Task: estimate the HSE06 result for BaCO3 (space group #40) (at the lattice parameters of SrCO3).
Answer: mean distance to the nearest neighbour 1.558 Å and mean distance from the Ba site to its 6 nearest neighbours 2.669 Å

Q: What does MACE-MPA-0 (machine-learned potential) give for HfIn3N4 (space group #221)?
A: The transverse speed of sound in a polycrystal is 2.739 km/s and the elastic Debye temperature is 388.7 K.

Q: What does PBEsol give for Au3Ag (space group Pmm2) (at 4.5 GPa)?
A: The volume is 16.5 Å³ per atom.

Task: estimate the PBEsol result for MgY2SiO6 (space group #87).
Answer: static dielectric constant 28.0

Q: What does LAK give for NbCo4Al (space group #216) (-0.75% uniaxial deformation along [001])?
A: The density of states within about 0.2 eV of the Fermi level is 1.135 states/eV per atom.

Task: estimate the r2SCAN+D4 result for α-quartz SiO2 (space group P3221) (-2% biaxial strain in the (0001) plane).
Answer: calculated band gap 6.73 eV
In the lab, unstrained SiO2 (quartz, P3121) shows a band gap of 9.0 eV (approximate).

Q: What does r2SCAN+SOC give for Mg3AuAg2 (space group P4/mmm)?
A: The volume is 17.8 Å³ per atom.

Task: estimate the PBEsol result for RhPdZnAl (space group #99) (at the lattice parameters of RhPdZnGa).
Answer: resistivity times mean free path, ρλ (in the basal plane) 11.70 10⁻¹⁶ Ω m² and resistivity times mean free path, ρλ (along c) 21.83 10⁻¹⁶ Ω m²

Task: estimate the r2SCAN+SOC result for Ga2AlNAs2 (space group #156).
Answer: density of states within about 0.2 eV of the Fermi level 0.073 states/eV per atom

Q: What does rVV10 give for Hf3S4Te2 (space group #156)?
A: The density of states within about 0.2 eV of the Fermi level is 0.262 states/eV per atom, the shear modulus (Hill average) is 20.76 GPa, the Young's modulus (Hill average) is 51.67 GPa, the elastic constant C11 is 100.9 GPa, the elastic constant C12 is 19.96 GPa and the elastic constant C13 is 12.39 GPa.

Q: What does HSE06 give for YLuZnIn (space group #139)?
A: The bulk modulus is 64 GPa.

Q: What does DD-RSH-CAM give for CH5NO2 (space group #7) (at p = 4 GPa)?
A: The calculated band gap is 9.05 eV.

Q: What does r²SCAN give for Al6P3As2Sb (space group Pmm2)?
A: The mean electron effective mass is 0.31 electron masses.

Task: estimate the r2SCANh result for Cs2ClBr (space group P4/mmm).
Answer: volume 46.0 Å³ per atom

Task: estimate the HISS result for RhAu (space group #141).
Answer: volume 15.9 Å³ per atom

Task: estimate the PBEsol result for CoRu7 (space group Fm-3m).
Answer: volume 13.0 Å³ per atom